First-principles data

Q: What does RPBE//rev-vdW-DF2 give for the surface dissociation step CH3C(C)CH3* + * → CH3C(C)CH2* + H* on Al/Ni-terminated NiAl(110) (remark: the surface itself rearranges)?
A: The activation barrier from the adsorbed reactant is 1.32 eV.

Q: What does r²SCAN give for an O atom (bonded to 1 In, 1 Ga and 2 Zn; 3.84 Å from the defect) at interstitial H (charge -1; as a hydroxyl; nearest metals Zn at 2.5 Å, Zn at 2.5 Å, Ga at 2.7 Å, In at 2.9 Å and Ga at 3.0 Å) in amorphous InGaZnO4 (remark: not checked against measurements; a learned potential made the glass; it may ionize in a larger cell; metals trap two of the electrons, and in HSE06 such forms are almost never as stable as charge +1; without the cell's charged background, about 0.2 eV higher per unit of positive charge; with the core hole its sign may differ)?
A: The initial-state O 1s binding-energy shift (relative to its element's mean in the defect-free film) is 0.00 eV and the initial-state O 1s binding-energy shift (relative to the same atom without the defect) is -0.12 eV.

Q: What does r2SCAN+rVV10 give for the reaction MoO2Br* + H2 → MoHOBr(OH)* on NH2/NH-terminated a-Si3N4 (4.3 and 4.3 groups/nm², respectively) following N–H* + MoO2Br2(g) → N–MoO2Br* + HBr(g) (surface cell area 1.16 nm²) (remark: not checked against measurements; its edge-sharing tetrahedra may be unusually reactive; one patch of a glass that a learned potential made; the precursor's own reaction is doubtful; the slab has a lower form)?
A: The reaction energy (from the separated reactants to the adsorbed products) is 0.59 eV.

Task: estimate the rev-vdW-DF2 result for Ti(N(CH3)2)2Cl2 adsorbed on N/Ti-terminated TiN(100).
Answer: zero-point energy change on adsorption 0.09 eV, net Bader charge on the adsorbate -0.78 e, work function change on adsorption (one adsorbate per 1.07 nm²) 0.36 eV and highest harmonic wavenumber of the adsorbate 3070 cm-1

Q: What does r2SCAN+rVV10//rev-vdW-DF2 give for the Mo(PF2)(PF3)3* fragmentation step giving Mo(PF2)(PF3)2* + PF3* on an Mo(110) slab (remark: this method puts whole depositions too far uphill)?
A: The reaction energy (each species adsorbed separately) is -0.22 eV.

Task: estimate the PBEsol (partly with r2SCAN force constants) + T-matrix and Boltzmann transport result for the point defect Zn_{C} in carbon [Fd-3m] (1E20 defects/cc, defect charge -2, free-carrier scattering off) (remark: the same calculation in r2SCAN missed its lab check on dopants that give free carriers; from a small supercell, whose images affect the defect strongly).
Answer: mean phonon-defect scattering rate (4 THz) 1.8 ns⁻¹, mean phonon-defect scattering rate (6 THz) 28 ns⁻¹, mean phonon-defect scattering rate (8 THz) 730 ns⁻¹, mean phonon-defect scattering rate (12 THz) 73 ns⁻¹, mean phonon-defect scattering rate (16 THz) 120 ns⁻¹ and mean phonon-defect scattering rate (24 THz) 100 ns⁻¹

Q: What does r2SCAN+rVV10//rev-vdW-DF2 give for CHCHCH* on the Si-terminated hexagonal MoSi2(10-11) surface (remark: the same calculation in rev-vdW-DF2 missed its lab check)?
A: The formation energy (against CH4(g) and H2(g)) is 2.62 eV.

Q: What does B2GP-PLYP-D3(BJ)//ωB97X-D3(BJ) give for the gas-phase dissociative ionization e⁻ + HiPr-fmd → (CH3)2CHNHCHNC(CH3)2⁺ + H + 2 e⁻ (parent molecule: N,N'-diisopropylformamidine) (remark: this method's mean absolute error is over its lab check's limit)?
A: The thermochemical threshold energy at 0 K is 8.74 eV.

Task: estimate the DD-r2SCAN result for the In_{Si}-Al_{Si} complex in diamond cubic elemental silicon (lowest-energy structure taken separately for each charge).
Answer: transition level above valence band (0/-1) 0.55 eV, pressure coefficient of the transition level's height above the valence band (0/-1) -4 meV/GPa and pressure coefficient of the transition level's depth below the conduction band (0/-1) -13 meV/GPa

Q: What does ωB97M(2)//PBE0-D3(BJ) give for the gas-phase reaction Ga(tBu)3 → GaH(tBu)2 + Me2C=CH2 (remark: the same calculation in ωB97M-V missed its lab check)?
A: The activation enthalpy at 298 K (one step) is 146.2 kJ/mol.

Task: estimate the r²SCAN result for interstitial hydrogen in amorphous indium gallium oxide (In:Ga = 2:1) (charge -1 (hydroxyl), O–Ga bond length 2.03 Å, O–In 2.13 and 2.31 Å, H to next O 1.35 Å) (remark: a learned potential made the glass; this method's wavenumbers just missed their lab check).
Answer: harmonic O-H stretch wavenumber 1958 cm-1, O-H bond length 1.063 Å and Bader charge of H 0.64 e

Task: estimate the r2SCAN+rVV10 result for wurtzite GaN with Be on 4.17% of the cation sites and O on 4.17% of the anion sites (stress-free, one quasi-random Ga46Be2N46O2 cell).
Answer: effective coordination number of O 3.7 and mean bond length of O 1.987 Å

Task: estimate the a collision-limit estimate on PBE0-D3(BJ) result for the gas-phase reaction Sn(tBu)(NMe2)3 → Sn(NMe2)3 + tBu (remark: not checked against measurements).
Answer: log10 of an upper bound on the high-pressure rate constant in s⁻¹ (200 °C) -1.1, log10 of an upper bound on the high-pressure rate constant in s⁻¹ (300 °C) 2.7 and log10 of an upper bound on the high-pressure rate constant in s⁻¹ (400 °C) 5.4

Q: What does HSE give for F on O's site in α-Al2O3 [R-3c] (charge -1, F relaxed off the site, like an interstitial beside a vacancy)?
A: The distance from F to O (the 2nd nearest O among the neighbors of F and of its starting site) is 2.26 Å, the stretching force constant between F and O (the 2nd nearest O among the neighbors of F and of its starting site) is 7.5 eV/Å², the distance from F to O (the 3rd nearest O among the neighbors of F and of its starting site) is 2.30 Å, the stretching force constant between F and O (the 3rd nearest O among the neighbors of F and of its starting site) is 5.8 eV/Å², the distance from F to Al (the 3rd nearest Al among the neighbors of F and of its starting site) is 2.40 Å and the stretching force constant between F and Al (the 3rd nearest Al among the neighbors of F and of its starting site) is 0.0 eV/Å².

Q: What does RPBE on r2SCAN+rVV10 geometries give for one Ir atom on free-standing monolayer 1H-MoSe2 with a vacancy of one Mo and all its six Se neighbours (remark: the same calculation in r2SCAN+rVV10 missed its lab check; includes a lasting relaxation of the sheet; the empty opening is metastable)?
A: The binding energy (at its deepest site, against the free atom, positive if bound) is 7.55 eV and the energy relative to an adatom on the pristine sheet (at its deepest site) is -5.36 eV.

Task: estimate the r2SCAN-D4/SMD//B3LYP-D4 result for the aqueous cleavage of the Ga-N bond of Ga(OH)2(H2O)-NHGa(OH)2(H2O) (a cluster model of GaN) by oxalic acid (extra explicit waters: 3, etchant: 1 M, path: new group binds to the metal first) (remark: this method missed its lab check; rough, as its top isn't a saddle; the metal has fewer neighbors than in many solids, so may react far more easily than its film; the metal may hold too few waters; ωB97M-V's barriers on metals are below measured ones; forms with a further bridge, which can be much lower, were left out).
Answer: Gibbs energy barrier at 25 °C (largest rise from the reactants or any minimum reached first) 63.4 kJ/mol and log10 of the Eyring rate per bond in s⁻¹ (25 °C, 1 mol/L of etchant) 1.7